Computed values

At the r2SCAN+rVV10 level, glaserite K3NaS2O8 shows a lowest zone-center optical phonon frequency of 56 cm^-1 and a highest phonon frequency at Γ with the non-analytical term correction of 1249 cm^-1.
According to r2SCAN+rVV10, HgK4As2 (space group R-3m) has a lowest zone-center optical phonon frequency of 37 cm^-1 and a highest phonon frequency at Γ with the non-analytical term correction of 251 cm^-1.